We ran r²SCAN on cesium ferrate(VI) (Cs2FeO4) in Pnma and found that its shear modulus is 12 GPa and its Young's modulus is 32 GPa.

We ran r²SCAN on La4Nd2O9 in C2/m and found that its shear modulus is 45 GPa and its Young's modulus is 120 GPa.